DFT results

| compound | space group | case | functional | density of states within about 0.4 eV of the Fermi level [states/eV per atom] |
|---|---|---|---|---|
| monoclinic MoW₂V₂C₃N₂ | Cm | point defect S_C (next to 2 Mo, 1 V and 3 W), S doping level: 11.1% | r2SCAN | 0.187 |